Calculated properties

According to r2SCAN+rVV10, monoclinic C5H10 in P21/c has an electron density of states mass of 1.3 m_e, an effective density of conduction states at 300 K of 3.6e+19 per cm³, a distance to the next conduction band of 0.46 eV, a hole mass of 3.7 m_e, a hole density of states mass of 5.7 m_e and an effective density of valence states at 300 K of 3.4e+20 per cm³.